DFT results

| Compound | Space group | Case | Functional | Remark | Result |
|---|---|---|---|---|---|
| Zn2Sb2O7 | C2/m | +1.2% uniaxial strain along [001] | PBEsol | - | harmonic mean of the directional hole effective masses 2.742 mₑ; energy difference ΔE with respect to the unstrained lattice 0.130 meV/atom; longitudinal stress in uniaxial tension (+) or compression (−) 0.384 GPa |
| BaSrNb4O12 | #10 | -2.4% biaxial strain in the (100) plane | BEEF-vdW | - | harmonic mean of the directional hole effective masses 1.914 mₑ |
| C20H8F2Mn2O8S2 | #2 | - | LDA | doubtful | harmonic mean of the directional hole effective masses 3.003 mₑ |
| AlB3N4 | #38 | - | r2SCAN | - | harmonic mean of the directional hole effective masses 1.144 mₑ |
| CH7N7O4 | Pc | at 2 GPa | rVV10 | doubtful | harmonic mean of the directional hole effective masses 4.600 mₑ |
| NaHS | Cmme | - | rSCAN | - | harmonic mean of the directional hole effective masses 1.361 mₑ |
| SiC2N4 | #224 | +3% biaxial strain in the (001) plane, other dimensions held | WC | doubtful | harmonic mean of the directional hole effective masses 0.886 mₑ |
| Kr | Fm-3m | +3% biaxial strain in the (111) plane | LDA | - | harmonic mean of the directional hole effective masses 2.672 mₑ |
| Cu3TaS3Te | #160 | -1% uniaxial strain along [1-100] | PBEsol | - | harmonic mean of the directional hole effective masses 0.569 mₑ; energy difference ΔE with respect to the unstrained lattice 0.446 meV/atom; longitudinal stress in uniaxial tension (+) or compression (−) -0.608 GPa |
| In2SnF6 | #12 | - | r2SCAN | - | harmonic mean of the directional hole effective masses 1.013 mₑ; optical transition energy (median) 5.170 eV |
| BI3 | #176 | at 8 GPa | LDA | - | harmonic mean of the directional hole effective masses 0.471 mₑ |
| YSc2GaN4 | #8 | - | r2SCAN | - | harmonic mean of the directional hole effective masses 0.558 mₑ; G_Hill 99.00 GPa; Young's modulus (Voigt–Reuss–Hill average) 250.5 GPa; ν (Hill average) 0.265; longitudinal sound velocity vl (polycrystalline) 7.648 km s⁻¹ |
| LiNbO3-type ZnGeO3 | - | at 1.5 GPa | r2SCAN | - | harmonic mean of the directional hole effective masses 2.456 mₑ |
| Pb2GeBr6 | R-3m | - | rVV10 | doubtful | harmonic mean of the directional hole effective masses 0.899 mₑ |
| AgCrP2S6 | P2/c | -1.2% uniaxial strain along [001] | rev-vdW-DF2 | not the ground state; doubtful | harmonic mean of the directional hole effective masses 1.942 mₑ |
| ordered Mg0.5Cd0.5S | #156 | +2% biaxial strain in the (10-10) plane, other dimensions held | PBEsol+D3(BJ) | - | harmonic mean of the directional hole effective masses 0.489 mₑ |
| C6Cl2N2S4 | P21/c | - | rVV10 | doubtful | harmonic mean of the directional hole effective masses 3.577 mₑ |
| K4Au2PBi | Amm2 | -1% uniaxial strain along [100] | LAK | doubtful | harmonic mean of the directional hole effective masses 1.257 mₑ |
| V4Co5Sb5 | I-4 | +1% biaxial strain in the (100) plane | r2SCAN | doubtful | harmonic mean of the directional hole effective masses 1.585 mₑ |
| La3CuO6 | #10 | - | vdW-DF2 | - | harmonic mean of the directional hole effective masses 2.979 mₑ |
| Li4LuSc3Te8 | #12 | - | SCAN | - | harmonic mean of the directional hole effective masses 0.263 mₑ |
| C2H4O2SSe | Pc | at 4.5 GPa | rev-vdW-DF2 | - | harmonic mean of the directional hole effective masses 1.192 mₑ |
| C6HI2N3O6 | #5 | - | LDA | doubtful | harmonic mean of the directional hole effective masses 3.097 mₑ |
| Bi6O8Se | R-3 | - | WC | doubtful | harmonic mean of the directional hole effective masses 1.757 mₑ |